Compound, Space group, System, Functional, Remark, Result
InN, P63mc, "interstitial He at the inversion domain boundary of the type IDB* on (10-10), charge 0", r²SCAN, not checked against measurements, minimum segregation energy over the fault sites (E_seg < 0 when bound) -0.254 eV
clean Si(001)-(2×1), -, "reaction Si2Cl6(g) → Si2Cl5* + Cl* (dissociative adsorption; the two halves go to the two atoms of one dimer) at whichever two nearby dimer atoms give the lowest path (bare Si and bare Si), slab model with a 2.36 nm² lateral cell", r2SCAN+rVV10, -, transition-state interatomic distance of the Si–Si bond made in the reaction 3.24 Å; transition-state interatomic distance of the Cl–Si bond made in the reaction 2.44 Å; transition-state interatomic distance of the Si–Cl bond broken in the reaction 2.15 Å; minimum possible magnitude of the imaginary frequency at the saddle point 94 cm^-1
SiHMe3 adsorbed on β-Si3N4(0001) with 6.0 F and 6.0 NH per nm², -, "coverage 0.67 per nm², intact", ωB97M-V//r2SCAN+rVV10, not checked against measurements, E_ads (negative for stable adsorption) -0.61 eV
CH3C(O)O(ads) → CH2C(O)O(ads) + H(ads) on the Ir(211) surface, -, -, RPBE//rev-vdW-DF2, -, transition-state energy relative to the adsorbed reactant 1.80 eV
MoOBr2(ads) on Mo(111), -, -, RPBE//rev-vdW-DF2, the same calculation in rev-vdW-DF2 missed its lab check on binding energies, harmonic Gibbs free energy of adsorption at 10 Pa and 200 °C -3.51 eV; harmonic Gibbs free energy of adsorption at 10 Pa and 300 °C -3.20 eV; harmonic Gibbs free energy of adsorption at 10 Pa and 400 °C -2.90 eV
gas-phase fragmentation of H2Se⁺ to H⁺ and neutral SeH, -, -, ωB97M-V//ωB97X-D3(BJ), not checked against measurements, ΔE_diss(0 K) 6.97 eV
non-crystalline In–Ga–Zn oxide with [In]:[Ga]:[Zn] = 1:1:2, -, "In atom (neighbours O at 2.06, 2.10, 2.11, 2.17 and 2.17 Å; nearest metal Zn at 3.07 Å; 4.1 Å from the defect) at an O vacancy (charge +1; the missing O was bonded to 3 In and 1 Zn; nearest metals In at 2.0 Å, Zn at 2.0 Å, In at 2.4 Å, In at 2.8 Å and Zn at 3.7 Å)", LAK on r2SCAN geometries, a learned potential made the glass; this form is never the stable one in HSE06, s-projected atomic spin population (PAW sphere) 0.005 electrons; atomic p spin population (PAW sphere) 0.002 electrons; local d spin magnetization in the PAW sphere 0.001 electrons
amorphous SiO2 surface bearing 4.1 OH groups per nm², -, "Mo(CO)6 adsorbed on a full inhibitor layer of 1,2,4-triazole (bound by triazole + OH* → C2H2N3* + H2O; 3.4 per nm²), less one molecule per cell,, 1.45 nm² periodic slab, gas held at 10 Pa", transition-state theory on HSE06-D3(BJ)//r2SCAN+rVV10, not checked against measurements; one patch of a glass that a learned potential made; the slab has a lower form; with estimated vibrations, "log10(equilibrium coverage) of the molecularly adsorbed species at 250 °C, as a fraction of sites and with reactions neglected -6.3"
"a-InGaZnO4 (low density, 5.53 g/cc)", -, "O atom (of a hydroxyl; neighbours Ga at 1.86 Å (which has 4 O), Ga at 1.90 Å (4 O); H at 1.033 Å; 1.03 Å from the defect) at interstitial H (charge +1; as a hydroxyl; nearest metals Ga at 2.3 Å, Ga at 2.3 Å, Zn at 2.5 Å, In at 2.9 Å and In at 3.0 Å)", LAK ΔSCF on r2SCAN geometries, "a learned potential made the glass; includes a lasting rearrangement of the glass; without the cell's charged background, about 0.2 eV higher per unit of positive charge", O 1s core-level shift (CLS) from the mean O binding energy in the pristine film 1.46 eV
bimolecular gas-phase exchange AlF3 + SiH2Cl2 → AlClF2 + SiH2ClF, -, -, PBE0-D3(BJ)//ωB97X-D3(BJ), not checked against measurements, H(products) − H(reactants) at 298 K -19.2 kJ mol⁻¹
Ru80P20 (amorphous), -, "quenched from the melt, no thermal motion", PBEsol + Kubo-Greenwood, the same calculation in r2SCAN missed its lab check on glasses; a learned potential made the glass, residual dc resistivity 125 micro-ohm cm
"2D GeSe (monolayer, SnS prototype)", -, "at +4% strain along the zigzag axis with the other axis held, uniform polarization reversal at fixed lattice", LDA, not checked against measurements; rough, barrier out of a deeper well on the path 13 meV per 4-atom cell
decomposition of adsorbed Ti(NH2)F4 to adsorbed TiF4 and adsorbed NH2 on N/Ti-terminated TiN(100), -, -, optB88-vdW//rev-vdW-DF2, the same calculation in rev-vdW-DF2 missed its lab check, transition-state energy relative to the adsorbed reactant 1.24 eV
Σ17 [1-10] symmetric tilt grain boundary on the (223) plane of rocksalt MgO, -, -, r²SCAN, "from thin grains and few k-points, so it can be tenths of an eV off; the two grains' band edges are offset, which narrows the gap", topmost occupied level with respect to the bulk VBM 0.41 eV; lowest unoccupied state energy referenced to the bulk conduction-band minimum -1.04 eV
wurtzite GaN, P63mc, "interstitial H next to interstitial N, in its lowest form at each charge", DD-r2SCAN, the pair may not be bound; not checked against measurements, "relaxation volume at charge +2, Fermi level at the top of the valence band 15.6 Å3; relaxation volume (charge state +2, electron reservoir at the CBM) 27.7 Å3; formation energy shift per percent of tensile biaxial (001) strain, q = +2, at E_F = E_V -403 meV/%; dE_f/dε for uniaxial stress ∥ [100] (ε > 0 in tension, q = +2, E_F = E_VBM, min. over orientations) -195 meV/%; max ∂E_form/∂ε for [100] uniaxial stress, tension positive, maximum taken over orientations, charge state q = +2, ε_F = VBM -77 meV/%"
dissociative ionization of gaseous ZrF4(PH3) to ZrF4⁺ + PH3 + 2e⁻ by electron impact, -, -, B2GP-PLYP-D3(BJ)//ωB97X-D3(BJ), not checked against measurements, 0 K thermochemical limit for the reaction 14.49 eV
reaction [TiF(OH)(H2O)4]²⁺ + HF ⇌ [TiF2(H2O)4]²⁺ + H2O in aqueous solution, -, -, r2SCAN-D4/SMD//B3LYP-D4 with 12 explicit outer waters, "not checked against measurements, and ωB97M-V/SMD's mean absolute error on binding constants is 1.8 log units; a structure keeps a stray imaginary mode", log K_eq at 25 °C 0.7
Pt, Fm-3m, Mo on Pt's site at the intrinsic stacking fault on (111), r²SCAN, -, Bader charge on Mo at the site closest to the fault plane 1.36 e; nearest-neighbour distance of Mo at the site closest to the fault plane 2.746 Å; QTAIM charge of Mo at a site remote from the fault 1.37 e; Mo nearest-neighbour distance far from the fault plane 2.736 Å; ΔV_rel at a site remote from the fault plane -0.4 Å3
non-crystalline In–Ga–Zn oxide with [In]:[Ga]:[Zn] = 2:1:2, -, "Ga atom (bonded to 4 O; 3.23 Å from the defect) at an O vacancy (charge +2; the missing O was bonded to 2 In, 1 Ga and 1 Zn; nearest metals Ga at 2.1 Å, Zn at 2.4 Å, In at 2.4 Å, In at 2.6 Å and Ga at 3.2 Å)", r²SCAN, "not checked against measurements; a learned potential made the glass; without the cell's charged background, about 0.2 eV higher per unit of positive charge; with the core hole its sign may differ", initial-state Ga 1s core-level binding energy shift relative to the Ga average in the defect-free film 0.12 eV; initial-state Ga 1s core-level binding energy shift relative to the same atom in the defect-free structure -0.01 eV
cubic trimolybdenum silicide, Pm-3n, "randomly distributed Mo vacancies, Mo-site fraction 8%, overall site fraction 6.2/100", GGA-PBEsol, -, typical Si–Si nearest-neighbor distance 4.09 Å; typical shortest Si–Mo distance for each Si atom 2.61 Å; typical Mo–Mo nearest-neighbor distance 2.42 Å
rutile germanium dioxide, P42/mnm, "complex of N incorporated on the O sublattice and an O monovacancy, charge +2, spin 1/2, about C2v symmetry, nucleus: N with 3 Ge at 1.86 to 2.11 Å, part of the defect and with the most spin", r2SCAN on HSE06 geometries, -, ¹⁴N quadrupole coupling constant e²qQ/h 2.56 MHz; Voronoi spin population of the atom 0.870 electrons
NiI adsorbed on Ni(111), -, -, RPBE//rev-vdW-DF2, the same calculation in rev-vdW-DF2 missed its lab check, "reaction energy of formation from solid nickel, gaseous HI and gaseous H2 -0.46 eV"
Rh on Ru's site in amorphous Ru50Ti50, -, mean over sites, PBEsol on r2SCAN geometries, the same calculation in r2SCAN missed its lab check; a learned potential made the glass; sites were chosen for an easy hop of the host's atom, activation energy of the vacancy hop relative to that of Ru itself (difference in barriers minus vacancy binding) -0.23 eV
gaseous PCl2(OSiMe3), -, -, PBE0-D3(BJ), -, "R(P-Cl), central atom-ligand 2.085 Å; R(P-O), central atom-ligand 1.573 Å; intrinsic atomic orbital charge on the central P 0.95 e; QTAIM charge on the central P 1.88 e"